Q: What does HISS+SOC give for the (100) surface of Tl2HgSnTe4 (space group I-42m) (8.4 Å film)?
A: The calculated band-gap energy is 1.39 eV.